* cyclo[CCH2CH2CHCHCH2CH2CH]* + * → cyclo[CCH2CH2CCHCH2CH2CH]* + H* over Ir(211): optB88-vdW//rev-vdW-DF2 (remark: not checked against measurements) ΔE of reaction with adsorbates at infinite separation -0.34 eV
* phosphosilicate glass with one P to eight Si (modelled as Si32P4O74), reaction P-O + HF → P-F + H-O of one molecule with one P-O bond, at one 1.56 Å bond picked as typical, with the attacked P bonded to 4 O, and the leaving O to 1 P and 1 Si at an angle of 143° to the bond: r²SCAN on r²SCAN+rVV10 geometries (remark: the same calculation in r2SCAN+rVV10 missed its lab check on reaction energies; the glass is a bond-switching model) product-state energy with the free molecule plus empty glass as the zero of energy (negative = more stable) -0.07 eV
* Si(111) covered by 1 ML H (one per top Si atom), etch step (*Si)GeBr3 + H(g) → *Si• + GeHBr3(g) (H• breaking the last Ge-Si back bond, from the Ge side), A = 1.15 nm² per surface cell: HSE06-D3(BJ)//r²SCAN+rVV10 with a ωB97M-V cluster correction (remark: not checked against measurements; its electronic state is in doubt) energy of the adsorbed products relative to the separated reactants, before desorption -0.81 eV, product desorption energy 0.52 eV
* bare Ru(0001) surface, reaction [C2H5O]* + Hf(MeCp)2Me(OMe) → Me* + [C2H5O]Hf(MeCp)2(OMe) (Hf(MeCp)2Me(OMe) = methoxo(methyl)bis(methylcyclopentadienyl)hafnium) at a full inhibitor layer of ethanol (bound by EtOH → C2H5O* + ½ H2; 5.7 per nm²), slab cell with a surface area of 1.57 nm²: r²SCAN+rVV10 (remark: not checked against measurements) ΔEr for forming the adsorbed products from the non-interacting reactants -0.22 eV
* CCCC(ads) → 2 C2(ads) on Al3Ta(110) with Al termination: rev-vdW-DF2 (remark: not checked against measurements) ΔE of reaction with adsorbates at infinite separation 0.44 eV
* hydroxylated (-111) surface of monoclinic ZrO2, with 4.5 bridging OH groups per nm², reaction EtOH → OEt* + H* (by O-H scission; EtOH = ethanol), slab cell with a surface area of 1.33 nm²: rev-vdW-DF2//r²SCAN+rVV10 (remark: not checked against measurements) ΔEr for forming the adsorbed products from the non-interacting reactants -0.86 eV
* a-Si3N4 with an areal density of 4.3 per nm² for NH2 and 4.3 per nm² for NH, reaction NH2* + toluidine → C7H8N* + NH3 (toluidine = p-toluidine), slab cell with a surface area of 1.16 nm²: rev-vdW-DF2//r²SCAN+rVV10 (remark: not checked against measurements; its edge-sharing tetrahedra may be unusually reactive; one patch of a glass that a learned potential made; the slab has a lower form) ΔEr for forming the adsorbed products from the non-interacting reactants -0.73 eV, energy of the separated products relative to the separated reactants -0.25 eV, desorption energy of the gaseous by-product 0.48 eV
* NH2NH* → NHNH* + H* on Ni(111): optB88-vdW//rev-vdW-DF2 (remark: not checked against measurements) ΔE of reaction with adsorbates at infinite separation 0.19 eV
* amorphous InGaZnO4 with 6.9 OH/nm², reaction MoO2Cl2 → MoO2Cl* + Cl*, slab cell with a surface area of 1.16 nm²: ωB97M-V//r²SCAN+rVV10 (remark: not checked against measurements; one patch of a glass that a learned potential made; the slab has a lower form) ΔEr for forming the adsorbed products from the non-interacting reactants -2.27 eV
* cyclo[CH2CH2CH2CHCH]* → cyclo[CH2CH2CHCHCH]* + H* on Al/Sc-terminated Al3Sc(111): rev-vdW-DF2 (remark: not checked against measurements) ΔE of reaction with adsorbates at infinite separation 0.16 eV
* the reaction Rh(cyclo[C(CHCH3)CHCHCHCH])* → Rh* + cyclo[C(CHCH3)CHCHCHCH]* on Rh(211): r²SCAN+rVV10//rev-vdW-DF2 (remark: this method puts whole depositions too far uphill; the slab's lower magnetic state isn't used) ΔE of reaction with adsorbates at infinite separation 0.11 eV
* reaction Me-amd* → CH3NC(CH2)NCH3* + H* on Si-terminated CoSi2(111), Me-amd: N,N'-dimethylacetamidinate: optB88-vdW//rev-vdW-DF2 (remark: not checked against measurements) ΔE of reaction with adsorbates at infinite separation 0.26 eV